DFT results

We ran DFT (r2SCAN) on Ca2HfS4 (calcium hafnium sulfide) in #65 and found that its mean electron mass is 0.56 electron masses.
We ran r2SCAN+rVV10 on SnGe2Se2S in #36 and found that its mean electron mass is 0.73 electron masses.
We ran DFT (r2SCAN) on Rb2RhF6 (rubidium rhodium fluoride) in #164 and found that its mean electron mass is 30.00 electron masses.
When Nd2Ta2O7Cl2 in #12 is calculated with DFT (r2SCAN), the mean electron mass is 3.10 electron masses.
When Bi3Mn2Sb3O14 in #166 is calculated with r2SCAN+U, the mean electron mass is 0.62 electron masses.
We ran DFT (r2SCAN) on Ti2FePdSb2 (titanium iron palladium antimonide) in #122 and found that its mean electron mass is 1.80 electron masses.
When K2Pt(PO4)2 in #147 is calculated with DFT (r2SCAN), the mean electron mass is 20.00 electron masses.
We ran DFT (r2SCAN) on delafossite YbAgO2 and found that its mean electron mass is 13.00 electron masses.
Experimentally, SnS (Pnma) has an electron mass of 0.45 m_e (density-of-states, approximate). We ran r2SCAN+rVV10 on SnS in I4/m and found that its mean electron mass is 0.62 electron masses.
When KYP4O12 in C2/c is calculated with DFT (r2SCAN), the mean electron mass is 0.53 electron masses.
When NaTl4In3Br8 (sodium thallium indium bromide) in #166 is calculated with r2SCAN+rVV10, the mean electron mass is 0.30 electron masses.
We ran DFT (r2SCAN) on LiAgPd2F8 in Cmmm and found that its mean electron mass is 1.90 electron masses.
When γ′-V2O5 in Pnma is calculated with DFT (r2SCAN), the mean electron mass is 1.80 electron masses.
We ran r2SCAN+rVV10 on C4H2CuN2O2 in #15 and found that its mean electron mass is 20.00 electron masses.
We ran DFT (r2SCAN) on Pd2AuF8 (palladium gold fluoride) in #12 and found that its mean electron mass is 1.40 electron masses.
When CaGeF4 in #38 is calculated with DFT (r2SCAN), the mean electron mass is 0.60 electron masses.
When Cs2KFeCl6 (cesium potassium iron chloride) in #225 is calculated with r2SCAN+U+rVV10, the mean electron mass is 29.00 electron masses.
When C9H10ClNO2 in #2 is calculated with r2SCAN+rVV10, the mean electron mass is 11.00 electron masses.
When Na2InPuF8 (sodium indium plutonium fluoride) in #47 is calculated with DFT (r2SCAN), the mean electron mass is 10.00 electron masses.
We ran r2SCAN+rVV10 on the Fr-K-Au-Bi compound FrK2Au3Bi2 in #166 and found that its mean electron mass is 0.21 electron masses.
We ran r2SCAN+U+rVV10 on CoAlCl6 (cobalt aluminum chloride) in #5 and found that its mean electron mass is 6.30 electron masses.
When Ba4TeSe3 in Pmmm is calculated with r2SCAN+rVV10, the mean electron mass is 0.42 electron masses.
When MnO(SO4) in #15 is calculated with r2SCAN+U, the mean electron mass is 15.00 electron masses.
When LiYAs2O7 in #5 is calculated with DFT (r2SCAN), the mean electron mass is 0.56 electron masses.